Mg on Ga's site with added H near the interface of amorphous HfO2 on amorphous InGa3Zn2O8, 2.9 Å into the amorphous InGa3Zn2O8 from interface 1
functional: TASK
remark: one site in one model; a metastable level in HSE06; its depth differs with its charge; the same calculation in HSE06 missed its lab check
(+1/0) charge transition level above the VBM of amorphous InGa3Zn2O8: 0.48 eV

C on O's site with added H near the interface of amorphous Al2O3 on amorphous InGa3Zn2O8, 1.8 Å into the amorphous InGa3Zn2O8 from interface 1
functional: HISS
remark: one site in one model; a metastable level in HSE06; the glass itself may hold the carrier; includes a wider rearrangement of the stack; its depth differs with its charge; the same calculation in HSE06 missed its lab check
(+1/0) charge transition level above the VBM of amorphous InGa3Zn2O8: 3.28 eV